## RbBe2F5 [C2], +4.5% shear strain between [010] and [100]
HSE06+BSE results
binding energy of the lowest direct exciton: 1.952 eV
energy of the lowest bright exciton: 7.660 eV
refractive index at 589 nm with excitons: 1.425
observed: unstrained RbBe2F5 (phase not stated): refractive index 1.332 (mean index)